Calculated properties

Within DFT (PBEsol), GeTiO4 (Pmn21) is found to have an E_f of -2.47 eV atom⁻¹.
NbWSe4 (P-6m2) was studied in r²SCAN+rVV10 (remark: doubtful: it includes the strain energy of another functional's geometry), where its E_f equals -0.75 eV atom⁻¹.
Within DFT (PBEsol), Sc2AlGaO6 (R3) is found to have an E_f of -3.05 eV atom⁻¹.
cubic GaP was studied in r2SCAN meta-GGA (remark: doubtful: it includes the strain energy of another functional's geometry), where its E_f equals -0.51 eV atom⁻¹. In the lab, it shows a formation enthalpy of -102.5 kJ/mol (zincblende, 300 K).
Pt3IrGe2Si2 (Pm) was studied in DFT (PBE), where its E_f equals -0.55 eV atom⁻¹.
TiWCo3Al3 (R-3m) was studied in DFT (PBEsol), where its E_f equals -0.20 eV atom⁻¹.
Within optB88-vdW, TiMoAl2 (Amm2) (remark: doubtful: it includes the strain energy of another functional's geometry) is found to have an E_f of -0.25 eV atom⁻¹.
ordered Sn0.625Si0.375 (P3m1) was studied in LAK (remark: doubtful: it includes the strain energy of another functional's geometry), where its E_f equals 0.28 eV atom⁻¹.
Within DFT (PBE), CoCu (Pmm2) (remark: doubtful: it includes the strain energy of another functional's geometry) is found to have an E_f of 0.16 eV atom⁻¹.
Si3Sb4 (P63/m) was studied in LAK (remark: doubtful: it includes the strain energy of another functional's geometry), where its E_f equals 0.50 eV atom⁻¹.
Sc6GaN7 (R-3m) was studied in r2SCAN meta-GGA (remark: doubtful: it includes the strain energy of another functional's geometry), where its E_f equals -1.91 eV atom⁻¹.
In2BP3 (P3m1) was studied in MS2 (remark: doubtful: it includes the strain energy of another functional's geometry), where its E_f equals 0.09 eV atom⁻¹.
Within SevenNet-0 (machine-learned potential), RuCo2Ni2Si10 (I4mm) is found to have an E_f of -0.43 eV atom⁻¹.
Within PW91, HfZrNb2N4 (Pmm2) (remark: doubtful: it includes the strain energy of another functional's geometry) is found to have an E_f of -1.43 eV atom⁻¹.
Within PBE+D3(BJ), CaScNH2 (P-6m2) is found to have an E_f of -0.51 eV atom⁻¹.
ScInGaBN4 (P2/m) was studied in DFT (PBE) (remark: doubtful: it includes the strain energy of another functional's geometry), where its E_f equals -0.45 eV atom⁻¹.
Within PET-MAD-S 1.6+D3(BJ) (machine-learned potential), Cs2CdF2Cl2 (P4/mmm) is found to have an E_f of -2.38 eV atom⁻¹.
ordered SnS0.5Se0.5 (R-3m) (ordering with R-3m symmetry, 38% of pairs unlike) was studied in DFT (PBEsol), where its E_f equals -0.45 eV atom⁻¹.
Within MACE-MPA-0 (machine-learned potential), Hf3SnO8 (P-4m2) is found to have an E_f of -3.17 eV atom⁻¹.
Sc2FeBiO6 (R3) was studied in DFT (PBE) (remark: doubtful: it includes the strain energy of another functional's geometry), where its E_f equals -2.36 eV atom⁻¹.
Within DFT (PBEsol), Na2GeO3 (Cmc21) is found to have an E_f of -1.85 eV atom⁻¹.
Within SevenNet-l3i5 (machine-learned potential), Ge2Si (Pmn21) is found to have an E_f of 0.01 eV atom⁻¹.
Within PBE+U, Mg2MnGaO5 (Ima2) is found to have an E_f of -2.35 eV atom⁻¹.
GdAuAs2 (Cmce) was studied in PBE+U, where its E_f equals -0.73 eV atom⁻¹.